## WC (P-6m2), WC-type crystal, 1D strain normal to (0001), transverse cell dimensions held constant
DFT-PBEsol results
true stress at 1.2% tensile strain: 11.4 GPa
true stress at 3% tensile strain: 27.0 GPa
true stress at 6% tensile strain: 49.0 GPa
true stress at 9% tensile strain: 66.6 GPa
true stress at 12% tensile strain: 80.8 GPa

## Si3N4 (P31c), α-Si3N4 prototype, [0001] tension, other five stress components relaxed
DFT-r2SCAN results
true stress at 30% tensile strain: 58.1 GPa

## Pd2Si (P-62m), Fe2P structure, under uniaxial tensile stress along [10-10]
DFT-PBEsol results
remark: past the first instability in r2SCAN
true stress at 50% tensile strain: 18.5 GPa
true stress at 52.5% tensile strain: 18.7 GPa
true stress at 53.8% tensile strain: 18.7 GPa
true stress at 55% tensile strain: 14.4 GPa

## CoAl (Pm-3m), uniaxial tension along [111] superimposed on a constant hydrostatic tensile stress of 2 GPa, other stress components relaxed, stress and strain relative to the hydrostatic state
DFT-r2SCAN results
remark: run without spin, though a magnetic state lies lower at the highest stress
true stress at 15% tensile strain: 29.1 GPa
true stress at 17.5% tensile strain: 30.5 GPa
true stress at 20% tensile strain: 31.4 GPa
true stress at 22.5% tensile strain: 31.9 GPa
true stress at 25% tensile strain: 32.1 GPa
true stress at 27.5% tensile strain: 32.1 GPa